Crystal  Space group  Theory  Remark  ω$_{max}$(Γ) [cm^-1]
Sn2Pb2CGe3  Pmm2  LDA  without LO-TO splitting  427